When P at the O position (site 1 of 2) in PbAl2SnO6 (R3) (8.33% P) is calculated with PBE, the length of lattice vector a is 5.475 angstrom, the c is 14.45 angstrom, the average of the 3 shortest interatomic distances from the doping site is 2.473 angstrom and the ΔV_atom/V_atom is 8.605 %.
When SnGeO4 (P21/c) is calculated with PBE, the length of lattice vector a is 5.537 angstrom, the cell parameter along the b axis is 4.694 angstrom, the c is 5.553 angstrom, the ρ_calc is 6.355 g/cm³, the mean nearest-neighbour (NN) spacing is 1.934 angstrom and the conventional unit cell angle β is 112.4 degrees.
When a (010) slab of monoclinic Cu2SnS3 (11.6 Å film) is calculated with PW91 (remark: doubtful: it includes the strain energy of another functional's geometry), the surface energy γ is 0.47 J/m^2.
When ZrTi2SnTe8 (P2/m) is calculated with PBE+D3(BJ), the length of lattice vector a is 6.378 angstrom, the cell parameter along the b axis is 7.802 angstrom, the c is 6.774 angstrom, the ρ_calc is 6.535 g/cm³, the mean nearest-neighbour (NN) spacing is 2.796 angstrom and the conventional unit cell angle β is 90.46 degrees.
We ran PBEsol+D3(BJ) on a (110) slab of chalcopyrite AgGaSe2 (4.3 Å film) and found that its CBM depth below vacuum is 3.90 eV.
We ran HSE06 on a thin film exposing the (001) face of SiO2 (about 8 Å thick) and found that its calculated bandgap energy is 4.29 eV.
We ran PBE on the (0001) surface of ilmenite-type ZnSnO3 (R-3) (9.5 Å film) and found that its mean nearest-neighbour (NN) spacing is 2.002 angstrom, its height difference between the highest and lowest nuclei in the film is 7.443 angstrom and its smallest interatomic separation is 1.914 angstrom.
We ran PBE on Co2NiSi6 (I4/mmm) and found that its length of lattice vector a is 3.799 angstrom, its c is 16.12 angstrom, its ρ_calc is 4.926 g/cm³, its mean nearest-neighbour (NN) spacing is 2.313 angstrom and its smallest interatomic separation is 2.301 angstrom.
When a (11-20) slab of Cd2STe (P3m1) (4.3 Å film) is calculated with PBEsol, the mean nearest-neighbour (NN) spacing is 2.518 angstrom, the height difference between the highest and lowest nuclei in the film is 3.080 angstrom and the smallest interatomic separation is 2.443 angstrom.
We ran PBEsol on TiSiGe (P2/c) and found that its length of lattice vector a is 6.007 angstrom, its cell parameter along the b axis is 4.873 angstrom, its c is 6.001 angstrom, its ρ_calc is 5.621 g/cm³, its mean nearest-neighbour (NN) spacing is 2.545 angstrom and its conventional unit cell angle β is 91.73 degrees.
We ran MACE-MPA-0 (machine-learned potential) on a (010) slab of Nb2WMo2 (Fmm2) (6.8 Å film) and found that its surface energy γ is 2.58 J/m^2.
When As substituting for S (next to 4 Zn) in Cd2Zn3S3Se2 (Cm) (1 in 9) is calculated with PBE (remark: doubtful: the moment doesn't fit the electron count, so bands are partly filled on this k-mesh), the net spin magnetisation per cell is 0.688 μ_B and the largest atomic spin magnetic moment is 0.097 μ_B.